Simulation summary

formula; space group; functional; result
MgSb₂O₁₀P₂; #1; r2SCAN shifted to the HSE06 gap; "refractive index at 589 nm in a direction 34° from the b axis 1.76; refractive index for 589 nm light polarised at an angle of 40° to the a-axis 1.77; refractive index at 589 nm at 4° to the c axis 1.88"
NbAlO₄; #12; r2SCAN; splitting of the top two valence bands 0.09 eV
Mg₄KAsP₂; #123; r2SCAN; "m_h* (ab plane) 1.2 m_e; c-axis hole effective mass 0.61 m_e"
In₄AgPt₃Ba₂; #115; r2SCAN; "450 nm reflectance 47 %; 550 nm reflectance 63 %; 633 nm reflectance 61 %; 650 nm reflectance 61 %"
ScCsF₄; #63; r2SCAN; splitting of the top two valence bands 0.00 eV
C11H4F3NS; P-1; r2SCAN+rVV10; "electron effective mass m_e* at 19° to [011] 5.5 m_e; m_e* at 6° from a 8.8 m_e"
C₃H₅ClN₂O; #14; r2SCAN+rVV10; "shortest H–O bond length 1.02 Å; shortest H–N bond length 1.03 Å; shortest C–H bond length 1.07 Å; shortest C–N bond length 1.33 Å; shortest H–Cl bond length 1.89 Å"
Cu₂NiMg₄; #166; r2SCAN; "3d-projected local density of states at the Fermi level per eV per nickel atom 0.41; 3d-projected local density of states at the Fermi level per eV per copper atom 0.047"